First-principles data

| Crystal | Space group | Case | observed | Functional | Calculated density [g/cm3] | Mean nearest-neighbor separation [Å] | Shortest bond length from Sn to its first coordination sphere [Å] | Longest Sn bond length in the first coordination shell [Å] | Average lateral strain [%] |
|---|---|---|---|---|---|---|---|---|---|
| rock-salt SnP | Fm-3m | -4.5% uniaxial deformation along [001] | SnP (NaCl type, Fm-3m): density 5.86 g/cm³ (high-pressure phase quenched to ambient, powder X-ray diffraction) | PBEsol | 6.114 | 2.634 | 2.634 | 2.778 | 0.717 |